Simulation summary

Compound	Symmetry	Case	Functional	Remark	Result
Pb2Sn2MgSe5	R3m	-	r2SCAN meta-GGA	-	ΔEf -0.69 eV atom⁻¹
Pr₂Zr₂O₅S₂	I4/mmm, No. 139	external pressure of 7.5 GPa	r2SCAN meta-GGA	doubtful: the cell isn't fully relaxed	total magnetic moment per atom 0.36 μB/atom
C14 TaCo2	P63/mmc	+2.4% biaxial strain in the (10-10) plane	MS-PBEl	-	DOS within ~0.4 eV of EF 1.342 states/eV per atom
FeIr₄In₃	P4/mmm, No. 123	biaxially strained by -2.4% in the (001) plane	PBEsol+DMFT	-	largest persistent d-electron local moment in the paramagnet 2.815 μB; largest equal-time local magnetic moment of any d shell 2.985 μB
Sr₄SbAsBr₂	P2₁/m, No. 11	-	PET-OMat-S (machine-learned potential)	-	bulk modulus K 22 GPa
Ca₄HgPb₂	R3̄m, No. 166	-	DFT (PBEsol)	-	G_Hill 23.44 GPa; E_VRH 57.32 GPa; elastic stiffness constant C11 67.04 GPa; elastic stiffness constant C12 19.31 GPa; elastic stiffness constant C13 17.78 GPa; elastic stiffness constant C33 66.30 GPa
Bi4SeS	P-3m1	-	rVV10	-	DOS within ~0.4 eV of EF 0.526 states/eV per atom
CsRbAgBi	Ama2, No. 40	-	r2SCAN meta-GGA	-	G_Hill 5.17 GPa; E_VRH 13.85 GPa; energy per atom referenced to the P21/m structure 8.34 meV per atom; VRH Poisson's ratio 0.339; polycrystalline P-wave velocity 2.013 km/s
Ag₂Cr₃NbS₈	R3̄m, No. 166	parallel spin alignment	HSE06 hybrid DFT	-	computed Eg 0.00 eV
FeNi₅	Cmmm, No. 65	-	DFT (PBEsol)	-	DOS within ~0.2 eV of EF 0.970 states/eV per atom; spin polarisation of the electronic states near the Fermi level -67.12 %; largest local spin magnetic moment μ_spin 2.766 μB
CaGa₂SSe₃	P1, No. 1	-	HSE06 hybrid DFT	-	ΔEf -1.13 eV atom⁻¹
BaTiSe₃	P3m1, No. 156	applied [0001]–[112̄0] shear of +1.5%	DFT (PBEsol)	doubtful	ε(0) 25.1